Calculated properties

Compound & Symmetry & Theory & Bulk modulus [GPa] \\
\hline
RbZn2(SeO3)2(OH) & P-1 & r2SCAN & 23 \\
In2GeS4 & Pnma & r2SCAN & 45 \\
TaNiP & Pnma & r2SCAN & 248 \\
AgAu2Sn4 & C2/m & r2SCAN & 62 \\